Computed values

With WC, we obtain for Bi7AsTe4 [P3m1] (on the lattice of Bi7AsSe4) a density of states within about 0.4 eV of the Fermi energy of 0.400 states/eV per atom.

With PW91, we obtain for Co2Al9 [P21/c] (on the lattice of Ir2Al9) a density of states within about 0.4 eV of the Fermi energy of 0.298 states/eV per atom.

With rSCAN, we obtain for Au5CuSn6 [P-3m1] a density of states within about 0.4 eV of the Fermi energy of 0.318 states/eV per atom.

With PBE+D3(BJ), we obtain for Sb3Al4P4As3 [R3m] a density of states within about 0.4 eV of the Fermi energy of 0.137 states/eV per atom.